Computed values

According to HSE06, the Ir_Si defect in GeSi₃ (space group P4̄m2) (ordered alloy, Wyckoff position 1c coordinated by 4 Si atoms at 2.36 Å on average) has a dNN(Ir–Si) at q = 0 of 2.31 Å, a magnitude of the Ir displacement from its lattice site for defect charge 0 of 0.09 Å, a dNN(Ir–Si) at q = -1 of 2.28 Å and a magnitude of the Ir displacement from its lattice site for defect charge -1 of 0.25 Å. At the HSE06 level, the Ir_C defect in 3C-carborundum shows a dNN(Ir–Si) at q = +1 of 2.19 Å and a magnitude of the Ir displacement from its lattice site for defect charge +1 of 0.00 Å.